First-principles data

InAlP2 (space group P-4m2), C on In's site by DD-RSH-CAM (remark: a charge may not be stable; this method missed its lab check on levels) -> ZPL (h⁺ capture at q = 0) 1.45 eV, d$_{FC}$ (hole capture, initial charge state 0) 0.92 eV, ⟨ħω⟩ (h⁺ capture, initial q = 0) 16 meV, Huang–Rhys factor (lower bound) for hole capture in the 0 charge state 58.0, classical nonradiative hole-trapping barrier (defect charge 0 before capture) 0.08 eV, PL peak position for radiative hole capture by the 0 charge state 0.53 eV